Simulation summary

Compound, Symmetry, Case, Functional, Remark, Result
"indium gallium oxide (amorphous, 1 In per 2 Ga)", -, "O atom (bonded to 1 In and 2 Ga; 3.93 Å from the defect) at interstitial H (charge -1; as a hydroxyl; nearest metals Ga at 2.4 Å, In at 2.6 Å, Ga at 2.7 Å, Ga at 2.8 Å and Ga at 3.1 Å)", r2SCAN, "such values missed their lab check; a learned potential made the glass; metals trap two of the electrons, and in HSE06 such forms are almost never as stable as charge +1; includes a lasting rearrangement of the glass", ¹⁷O quadrupole coupling constant (C_Q) 3.01 MHz; asymmetry parameter of the nuclear quadrupole interaction 0.78
Si(100)-(2×1) surface with every surface dimer terminated by one F per atom, -, "etch step (*Si)SiF3 + Cl(g) → *Si• + SiClF3(g) (Cl• breaking the last Si-Si back bond; once the site has reacted with 2 F2), 1.18 nm² cell", r2SCAN+rVV10, -, "silicon-chlorine distance in the transition-state geometry, for the bond that forms 2.79 Å; Si-Si distance at the transition state, a bond that the reaction breaks 2.37 Å; lower-bound estimate of the imaginary harmonic frequency at the transition state 186 cm⁻¹"
a Si dangling bond (backed by three Si) near the interface of Al2O3 on Si(001), -, "0.5 Å into the Si from interface 2, the lower (001) face of Si against Al2O3, total charge 0, reaction: Si-H + H2O → Si-OH + H2", HSE06, one path at one site in one model; not checked against measurements, energy of the transition state with respect to a lone neutral passivated site and a free H₂O molecule 1.70 eV; final-state energy EFS measured from the neutral passivated site and gas-phase H₂O at infinite separation -0.44 eV
"gallium zinc oxide (amorphous, 1 Ga per 2 Zn)", -, "O atom (neighbours Ga at 1.78 Å (which has 4 O), Ga at 1.80 Å (4 O), Zn at 2.44 Å (5 O)), defect-free, quenched sample 7, rearranged to a lower form, 1 eV broadening, energy scale calibrated to ZnO's measured peak", r2SCAN with half a core hole, not checked against measurements; a learned potential made the glass, "O K-edge XANES peak height (absolute cross section, peak 1 of 2) 1.01 Mb; O K-edge absorption cross section at the 2nd of 2 peaks 0.73 Mb"
"gallium zinc oxide (amorphous, 5 Ga per 1 Zn)", -, "O atom (bonded to 2 Ga and 1 Zn; 3.10 Å from the defect) at an O vacancy (charge 0; the missing O was bonded to 3 Ga; nearest metals Ga at 1.5 Å, Ga at 1.6 Å, Ga at 2.8 Å, Ga at 3.1 Å and Ga at 3.7 Å)", LAK on r2SCAN geometries, such values missed their lab check; a learned potential made the glass, ¹⁷O quadrupole coupling constant (C_Q) 4.22 MHz
Pt₂Si, No. 139, "freestanding nanowire (growth direction [100], diameter 0.63 nm), 8 atoms per repeat, as Pt5Si3", PBEsol + non-self-consistent spin-orbit coupling on rescaled r2SCAN geometries, partly reconstructed from the ideal cut, DOS at EF 0.275 states/(eV atom)
SiH₄ adsorbed on Si-terminated Mo₃Si(110) precovered with 7.4 Br per nm², -, 1.35 nm² cell, RPBE//rev-vdW-DF2, the same calculation in rev-vdW-DF2 missed its lab check on clean surfaces, adsorption energy E_ads (negative = bound) 0.10 eV
β-Si₃N₄, No. 176, "substitutional mercury on the silicon site (HgSi), charge +1, spin 3/2, about C1 symmetry, nucleus: Si with 4 N at 1.71 to 1.74 Å, 3.66 Å from the atom with the most spin", HSE06, the ground state is unsure; the isotropic part lacks core polarization, ²⁹Si HFC Axx (principal value of smallest magnitude) 8.72 MHz; middle principal silicon-29 HFC value by magnitude 8.83 MHz; ²⁹Si A-tensor eigenvalue of greatest magnitude 9.26 MHz
hydroxylated wurtzite ZnO(0001) surface with 5.6 OH per nm² in bridge sites, -, "surface O atom (bonded to H and Zn, and to B of the adsorbate; donating an H bond to O; 0.6 Å above the adsorbate-free surface's top heavy atom) beside intact adsorbed BF3, coverage 0.92 per nm²", PBEsol ΔSCF on r2SCAN+rVV10 geometries, "its lab check passed, but had no case like this; the slab has an unscreened polarization field; the slab's own field lowers the top's lines by roughly 0.2 eV against the substrate's; a bond of the surface opens", "O 1s core-level binding energy (CLBE, from the surface's pre-adsorption vacuum level, aligned to one measured peak) 535.02 eV; O 1s BE shift from the substrate signal 1.50 eV"
amorphous oxide with a metal composition of In:Ga:Zn = 1:1:2, -, "Zn atom (bonded to 5 O; 3.73 Å from the defect) at an O vacancy holding one H (charge -1; as H on metal; the missing O was bonded to 2 In and 2 Zn; nearest metals Zn at 1.7 Å, Zn at 2.0 Å, In at 2.1 Å, In at 2.1 Å and In at 3.1 Å)", HSE06 on r2SCAN geometries, "such values missed their lab check; a learned potential made the glass; it may ionize in a larger cell; metals trap two of the electrons, and in HSE06 such forms are almost never as stable as charge +1", ⁶⁷Zn quadrupolar coupling constant C_Q 17.0 MHz
reaction Ru(C6H6)(tmm)* → Ru(C6H6)* + tmm* on Ru(0001) precovered with 3.1 tmm per nm², -, "1.59 nm² cell, tmm: trimethylenemethane", rev-vdW-DF2, "this method missed its lab check on clean surfaces' barriers; the clean surface's value is doubtful; only an estimate, as no saddle converged; it binds differently on the clean surface", "transition-state destabilisation relative to the clean surface, both energies referenced to the gas (positive = less stable) 5.88 eV"
a Si dangling bond (backed by three C) near the interface of Al2O3 on 4H-SiC(0001), -, "0.9 Å into the 4H-SiC from interface 1, the Si face, (0001), of 4H-SiC against Al2O3, total charge -1, reaction: among the atoms of Si-H + H in a bond of the channel, a step that breaks C-H, Si-H, O-Al and Al-O and forms Si-C, Si-H, O-Al, Al-O, Al-H, Al-O, O-Al and Al-H", r2SCAN, "one path at one site in one model; a more direct path may be much lower; more than one step, with one saddle converged; only H's modes are counted; not checked against measurements", "change in forward barrier height due to zero-point energy, for hydrogen -0.171 eV; change in forward barrier height due to zero-point energy, deuterated -0.121 eV; ΔZPE‡_rev (H) -0.065 eV; ZPE(transition state) − ZPE(final state) for deuterium -0.046 eV; ZPE correction to the reaction energy (H) -0.106 eV; change in reaction energy due to zero-point energy, deuterated -0.075 eV"